Simulation summary

Ag$_{2}$AuCu$_{5}$ [Amm2, no. 38]; r²SCAN; D$_{calc}$: 11.03 g/cm^3; mean distance to the closest neighbouring atom: 2.638 Å
Rb4ZrTiAs4 [I222]; r²SCAN; effective mass of electrons: 1.63 mₑ
MgIn2SiO6 [R-3], on the lattice of MgY2SiO6; r2SCAN+rVV10; computed E$_{gap}$: 2.67 eV
Ru$_{3}$Co$_{4}$Ni [Pm, no. 6]; SOGGA (remark: doubtful: it includes the strain energy of another functional's geometry); E$_{form}$: 0.15 eV per atom